DFT results

Q: What does r²SCAN give for CoThAs (P-3m1, #164)?
A: The total DOS at the Fermi energy calculated with SOC is 0.61 per eV per atom.